Simulation summary

Compound  Symmetry  Theory  Remark  Energy of mixing from Cs2NO8I and K2NO8I in the I-4m2 structure [meV/atom]
tetragonal CsKNO$_8$I  I$\bar{4}$m2  MACE-MPA-0 (machine-learned potential)  doubtful: the cell and its end members may not have kept one structure  1.633